Simulation summary

Compound; Symmetry; System; Functional; Remark; Result; experimental value
C15 CaPt2; Fd-3m; neutral vacancy on the Pt sublattice (V_Pt), Ca-rich environment, 24 atoms per supercell; DFT (PBE); -; formation energy 0.8 eV; -
PtSn2Zn (10-10); P-3m1; d_slab = 3.8 Å; DFT (PBE); -; near-Fermi-level density of states (DOS, window half-width ≈ 0.2 eV) 0.654 states/eV per atom; -
SSn (010); Pnma; d_slab = 6.0 Å; PBE0@PBE; -; computed band gap 1.7 eV; bulk SSn (orthorhombic, Pnma): band gap 1.08 eV
Bi2S3; R-3m; freestanding sheet, 3-layer-thick film; r2SCAN+rVV10; -; computed direct band gap 1.041 eV; Bi2S3 (Pnma): smallest direct gap 1.7 eV (electrodeposited film)
CSi5; P3m1; B substituting for Si (site 2 of 5), 1 in 20; DFT-LDA; -; near-Fermi-level density of states (DOS, window half-width ≈ 0.4 eV) 0.118 states/eV per atom; -
BrInO; Pmmn; freestanding sheet, 2-layer-thick film; DFT-LDA; -; computed band gap 2.0 eV; -
2H epsilon-GaSe; -; freestanding sheet, 3-layer-thick film; PET-OMAD-S+D3(BJ) (machine-learned potential); -; cleaving energy 0.5 J/m2; -
Al2InSb3; P1; substitutional Zn on the Al site (Zn_Al) (site 4 of 4), site fraction 1/8; DFT (PBE); -; substitutional energy 0.5 eV; -
NiSi (010); Pmmn; d_slab = 9.8 Å; DFT (PBEsol); -; near-Fermi-level density of states (DOS, window half-width ≈ 0.2 eV) 0.357 states/eV per atom; -
Au4Mn (110); I4/m; d_slab = 4.6 Å; DFT (PBEsol); -; magnetic moment 0.8 μB/atom; -
1T-NbS2; P-3m1; neutral S interstitial, under +1% of biaxial strain in the (0001) plane, 27-atom cell; PBE+D3(BJ); -; largest atomic shift in the host crystal 0.232 Å; -
R8 Ge; -; substitutional As (As_Ge) (site 2 of 2), site fraction 1/32; DFT (PBEsol); -; near-Fermi-level density of states (DOS, window half-width ≈ 0.4 eV) 0.199 states/eV per atom; -
Ga5AsSb4; R3m; -; PET-OMAD-S (machine-learned potential); -; stiffness matrix element C44 24.44 GPa; -
HfO4Ta (11-20); R-3m; d_slab = 7.1 Å; SevenNet-l3i5 (machine-learned potential); -; specific surface energy 1.0 J/m2; -
AsIn6P2Sb3; P31m; -; PBE0; doubtful: it includes the strain energy of another functional's geometry; formation energy referenced to the P3m1 phases of In2PSb and In2AsSb -1.047 meV/atom; -
FeB; Cmcm; (001) surface, 5.9 Å film; r2SCAN meta-GGA; doubtful: it includes the strain energy of another functional's geometry; specific surface energy 3.0 J/m2; -
C5Hf2NbTa2; R-3m; substitutional B on the C site (B_C) (next to 3 Nb and 3 Ta), 20% B doping; DFT (PBEsol); -; near-Fermi-level density of states (DOS, window half-width ≈ 0.4 eV) 0.279 states/eV per atom; -
ReSTe; I-4m2; neutral S vacancy, 24-atom cell, from the pure elements; DFT (PBE); doubtful: it includes the strain energy of another functional's geometry; formation energy 3.6 eV; -
ordered Mg0.5Hg0.25Zn0.25Te; R3m; -; DFT (PBE); -; "lattice parameter a 4.568 Å; unit-cell edge length c 44.88 Å; volumetric mass density 5.068 g/cm3; average nearest-neighbour interatomic distance 2.777 Å; closest atom–atom distance 2.691 Å"; -
ordered Sc0.25Al0.75N; Pm-3m; -; PET-OMAD-S+D3(BJ) (machine-learned potential); -; volume per atom 9 Å³ per atom; -
Ge2W; I4/mmm; -; DFT (PBE); -; "near-Fermi-level density of states (DOS, window half-width ≈ 0.2 eV) 0.297 states/eV per atom; mean magnitude of the group velocity on the Fermi surface 4.594 10⁵ m/s"; -
BiGeSbTe4; P21/m; -; rev-vdW-DF2; -; formation energy from the elements -0.2 eV/atom; -
ORb (010); Immm; d_slab = 11.9 Å; DFT (PBEsol); -; ionization potential 2.5 eV; -
Se3Zr; -; freestanding sheet; DFT (PBEsol); -; conduction band minimum below the vacuum level 5.0 eV; -